Simulation summary

## c-boron monoarsenide, complex of Si substituting for B and Si substituting for B, energetically preferred configuration in each charge state
hybrid DFT (HSE06) results
remark: not checked against measurements
relaxation volume in charge state 0: 25.7 Å³
lower bound over defect orientations of the formation energy change per unit tensile biaxial strain in the (001) plane, defect charge 0: -394 meV/%
(dE_f/dε_∥)_max over orientations, (001) biaxial strain, tension positive, q = 0: -279 meV/%
strain derivative of the defect formation energy for uniaxial stress along [110] (tensile strain positive), charge state 0, minimum over defect orientations: -197 meV/%
maximum ∂E_form/∂ε over orientations, uniaxial tension along [110] with lateral relaxation, charge state 0: -77 meV/%

## gaseous NbF5(NHMe2)⁻, doublet, anion of: (dimethylamine)pentafluoroniobium
ωB97X-D3(BJ) results
largest ∠F–Nb–N: 179 °